Simulation summary

With r2SCAN with HSE06 band edges, we obtain for largely disordered Mg3W on amorphous Al2O3 with 2 O/nm² between them (remark: a learned potential made the glass; doubtful) a p-SBH of 4.911 eV.
With r2SCAN with HSE06 band edges, we obtain for the a-HfO$_2$–crystalline Sc$_3$Zr interface, with 4.5 interfacial O atoms per nm² (remark: a learned potential made the glass; doubtful) a p-SBH of 4.567 eV.
Calculations on the a-SiO$_2$–CoPb interface with r2SCAN with HSE06 band edges (remark: a learned potential made the glass; doubtful) yield a p-SBH of 5.291 eV.
With r2SCAN with hybrid band edges, we obtain for 4H-SiC covered by a-Ga$_{0.6}$Zr$_{0.4}$O$_{1.7}$ (remark: a learned potential made the glass) a valence band lineup (4H-SiC measured from Ga$_{0.6}$Zr$_{0.4}$O$_{1.7}$) of 2.218 eV.